Simulation summary

LaZrCo2 in P4/mmm by HSE06 hybrid DFT → average volume per atom 18.1 Å3/atom